First-principles data

Sc3Ga2Al3P8 in Cmm2, -1.6% biaxial strain in the (001) plane by PBEsol -> energy relative to the unstrained cell 3.119 meV/atom, mean in-plane stress, positive in tension -1.387 GPa
MoNbC2 in #174 by OFR2 (remark: doubtful: it includes the strain energy of another functional's geometry) -> energy relative to the P-62m order 0.839 meV/atom
ScB2YN4 in #25 by PBEsol -> volume 10.2 Å³ per atom
CSe2 in #136, at p = 4.5 GPa by HSE06 -> calculated band gap 1.68 eV
Ba2SeTe in #129 by PBEsol -> calculated smallest direct gap 1.484 eV
C7H3ClN2O2 in #2 by r²SCAN+rVV10 (remark: doubtful) -> mean electron mass 7.39 electron masses
C10H14FeN4O12 in #2 by r²SCAN+rVV10 -> largest spin moment on one atom 3.625 μB
SnSe2 in #166 by r²SCAN+rVV10 -> energy of formation -0.45 eV per atom [lab value: SnSe2 (P-3m1): formation enthalpy -124.7 kJ/mol (298 K)]
Ta4Ni in Fmmm by MACE-MPA-0 (machine-learned potential) -> volume 16.7 Å³ per atom
VPbS3 in #36, spin polarization neglected by PBEsol -> volume 19.8 Å³ per atom
TaReGe in P-62m by PBEsol -> calculated band gap 0.00 eV
PuBr3, sheet by PBEsol -> energy of formation -1.76 eV per atom